First-principles data

* GaHf₂C [R-3m], on the lattice of Ti2GaC: PBEsol electronic density of states near the Fermi level (within about 0.2 eV) 0.332 states/eV per atom, average vF 5.576 10⁵ m/s, isotropically averaged Drude plasma energy 4.929 eV, basal-plane Drude plasma energy ħω_p 5.415 eV, c-axis unscreened plasma energy 3.773 eV, direction-averaged ρλ 13.11 10⁻¹⁶ Ω m²
* CaSrF₄ [P4/mmm], 1 + 1 superlattice: DD-RSH-CAM computed energy gap 13.18 eV